two-layer pseudowollastonite (CaO$_3$Si), Fe-for-Si substitution (site 1 of 2), 1 in 6 | GGA-PBEsol | substitution energy 5.9 eV
NbRh (P2/m, #10), Hf-for-Nb substitution (site 1 of 2), 1 in 12 | SevenNet-l3i5 (machine-learned potential) | substitution energy -0.8 eV
orthorhombic InLaO$_3$, Ca-for-La substitution, 1 in 8 | GGA-PBEsol | substitution energy 3.6 eV
AlB$_4$Ti$_3$ (Pmmm, #47), In-for-Al substitution, 1 in 4 | PET-MAD-S 1.6 (machine-learned potential) | substitution energy 0.9 eV
Cu$_2$Ge$_2$U (I4/mmm, #139), Hf-for-U substitution, 1 in 5 | r²SCAN (remark: doubtful: it includes the strain energy of another functional's geometry) | substitution energy 0.8 eV
Ge$_2$PdSrZn (I$\bar{4}$m2, #119), Pt-for-Pd substitution, 1 in 5 | GGA-PBEsol | substitution energy -0.1 eV
Cu2ZnSiSe4 (Pmn21), C substituting for Si, 1 in 4 | GGA-PBEsol | substitution energy 3.8 eV
kesterite-type Cu$_2$Se$_4$SnZn, Ru-for-Sn substitution, 1 in 4 | GGA-PBEsol | substitution energy 1.7 eV
Al$_3$Ga$_2$N$_3$P$_2$ (R3m, #160), Ge-for-P substitution (next to 1 Al and 3 Ga), 1 in 8 | GGA-PBEsol | substitution energy 1.3 eV
Fe2ZnAl (I4/mmm), Hg substituting for Zn, 1 in 9 | PET-OMat-S (machine-learned potential) | substitution energy 1.3 eV
Ga$_3$In$_4$Sb$_7$ (Cm, #8), Ge-for-In substitution (site 1 of 4), 1 in 12 | PET-OMat-S (machine-learned potential) | substitution energy 0.6 eV
InPd$_3$ (Pm$\bar{3}$m, #221), As-for-In substitution, 1 in 8 | GGA-PBEsol | substitution energy 0.8 eV
AlAu$_4$MgSc$_2$ (R$\bar{3}$m, #166), Sn-for-Mg substitution, 1 in 4 | SevenNet-l3i5 (machine-learned potential) | substitution energy 0.5 eV
orthorhombic MgGeN2 (Pna21), P substituting for N (site 2 of 2), 1 in 16 | HSE06 (remark: doubtful) | substitution energy 2.0 eV
F$_6$LiSb (R$\bar{3}$, #148), Hg-for-Li substitution, 1 in 4 | r2SCAN+D4 | substitution energy 6.1 eV
Mo$_5$W$_3$ (Pmm2, #25), vanadium-for-Mo substitution (site 3 of 5), 1 in 20 | r²SCAN | substitution energy -0.5 eV
MgLaPd2Ga (I-4m2), Si substituting for Ga, 1 in 5 | GGA-PBEsol | substitution energy 0.0 eV
Co$_2$MnSn (Fm$\bar{3}$m, #225), Mg-for-Mn substitution, 1 in 8 | GGA-PBEsol | substitution energy 0.2 eV
Ba$_2$HfO$_6$Ta (Fm$\bar{3}$m, #225), Rb-for-Ba substitution, 1 in 8 | r²SCAN | substitution energy 0.8 eV
D03 Fe$_3$Ge, Bi-for-Ge substitution, 1 in 8 | PET-OMat-S (machine-learned potential) | substitution energy 2.6 eV
Hg$_3$MgSeTe$_3$ (R3m, #160), As-for-Te substitution (next to 1 Hg and 3 Mg), 1 in 12 | MACE-MPA-0 (machine-learned potential) | substitution energy 1.1 eV
Br$_2$CsTl (R$\bar{3}$m, #166), Cl-for-Br substitution, 1 in 14 | HSE06 (remark: doubtful: it includes the strain energy of another functional's geometry) | substitution energy -0.2 eV
Mg$_2$O$_3$Zn (I4/mmm, #139), P-for-O substitution (next to 2 Mg and 4 Zn), 1 in 15 | AM05 (remark: doubtful: it includes the strain energy of another functional's geometry) | substitution energy 7.0 eV
Ga2Al4N5As (Cm), C substituting for N (site 2 of 5), 1 in 10 | GGA-PBEsol | substitution energy 2.3 eV
A15 IrMo$_3$, Cu-for-Ir substitution, 1 in 8 | r2SCAN+SOC | substitution energy 1.0 eV
hexagonal Si$_2$W, Br-for-Si substitution, 1 in 18 | LDA (remark: doubtful: it includes the strain energy of another functional's geometry) | substitution energy 4.8 eV
O$_7$TaY$_3$ (P$\bar{1}$, #2), Cl-for-O substitution (site 1 of 7), 1 in 28 | MACE-MPA-0 (machine-learned potential) | substitution energy 2.7 eV
Y2ScIn3Se6 (C2/m), Tl substituting for In (site 2 of 2), 1 in 12 | GGA-PBEsol | substitution energy -0.3 eV
CdO$_4$Zn$_3$ (I$\bar{4}$2m, #121), Sb-for-Cd substitution, 1 in 4 | MACE-MPA-0 (machine-learned potential) | substitution energy 1.2 eV
C$_6$Si$_5$Sn (C222, #21), N-for-C substitution (next to 4 Si), 1 in 12 | PET-MAD-S 1.6 (machine-learned potential) | substitution energy -1.0 eV
CHfNZr (P3m1, #156), W-for-Hf substitution (next to 6 C), 1 in 8 | PET-OMAD-S (machine-learned potential) | substitution energy 0.9 eV
InS$_3$YZn (Cmcm, #63), Al-for-Zn substitution, 1 in 6 | vdW-DF3-opt2 (remark: doubtful: it includes the strain energy of another functional's geometry) | substitution energy 0.7 eV